Zr4RhCo (I422, tetragonal), neutral B at an interstitial site, 24-atom cell, from the pure elements / GGA-PBEsol / formation enthalpy -0.05 eV